| Compound | Space group | System | Method | Remark | Result |
|---|---|---|---|---|---|
| Sn8Cu7Au | P2/m, no. 10 | point defect v_Cu^{0} (site 4 of 5), 32 atoms per supercell | rev-vdW-DF2 | - | density of states within about 0.4 eV of the Fermi level 0.347 states/eV per atom |
| In4Cu15 | P4/mmm, no. 123 | point defect Pt_Cu (site 2 of 6), Pt doping level: 6.67% | DFT-r2SCAN | doubtful: the k-mesh, or the interpolation on it, may be too coarse | lattice constant a 3.847 Å; lattice constant c 17.95 Å |
| BiK2Rb (11-20) surface | P-6m2, no. 187 | film 12.4 angstroms in thickness | r2SCAN+D4 | - | ionization potential 2.57 eV |
| Ni4RhSc | F-43m, no. 216 | - | DFT-r2SCAN | - | density of states within about 0.4 eV of the Fermi level 1.166 states/eV per atom; spin polarisation near the Fermi level -58.48 %; largest spin moment on one atom 0.618 μB |